compound	case	functional	remark	lattice thermal conductivity suppression (1 − κ_L/κ_L,0) at 300 K [%]	additional thermal resistivity at 300 K [m K/kW]
α-Ga2O3	Zn(Ga) defect, charge state +1, 2 unpaired electrons, free-carrier scattering neglected, defect concentration 1 × 10²⁰ cm⁻³, directionally averaged	PBEsol (partly with r²SCAN force constants) + T-matrix and Boltzmann transport	the same calculation in r2SCAN missed its lab check on dopants that give free carriers; the defect's scattering is probably a little low; leaves out scattering by the defect's spin or reorientation; the change in the bonds probably reaches beyond the atoms calculated; sensitive to a small gap between the defect's levels	7.7	5.5